Simulation summary

Gd$_{16}$Bi$_{15}$PO$_{48}$ (R3) / DFT-HSE06 / computed band gap with SOC: 3.38 eV
Mg$_8$Hg$_8$Zn$_{15}$BeSe$_{32}$ (P-4) / HSEsol / computed band gap with SOC: 1.81 eV / density ρ: 5.63 g cm⁻³ / energy above the lowest-energy combination of other phases: 26 meV per atom
PbMg$_8$Hg$_7$O$_{16}$ (C2/m) / B3LYP / computed band gap with SOC: 1.08 eV / density ρ: 7.60 g cm⁻³ / energy above the lowest-energy combination of other phases: 115 meV per atom
Zn8Ga15AlGe8N32 (I-4) / r²SCANh / computed band gap with SOC: 2.97 eV / density ρ: 6.06 g cm⁻³ / energy above the lowest-energy combination of other phases: 8 meV per atom
Y12Bi3PaO28 (C2/m) / r²SCANh / computed band gap with SOC: 3.11 eV / density ρ: 6.47 g cm⁻³ / energy above the lowest-energy combination of other phases: 34 meV per atom
(NH$_4$)$_8$(TeBr$_6$)$_3$(TeIBr$_5$) (P4mm) / HSE06+D3 / computed band gap with SOC: 2.12 eV / density ρ: 3.63 g cm⁻³ / energy above the lowest-energy combination of other phases: 2 meV per atom
Bi8In3AlNb4O28 (P2/m) / DFT-HSE06 / computed band gap with SOC: 2.56 eV / density ρ: 8.00 g cm⁻³ / energy above the lowest-energy combination of other phases: 68 meV per atom